Computed values

Formula, Space group, Theory, Remark, Computed band gap [eV]
Ir2HfSi, Cmcm, r²SCAN, -, 0.00
cubic HgBiCs₂I₆, "Fm-3m, cubic", r2SCAN+rVV10, -, 0.00
Zr3Pd4Si4, Immm, r²SCAN, -, 0.00
tetragonal FePrGe₃, "I4mm, tetragonal", r²SCAN, 4f levels left out, 0.00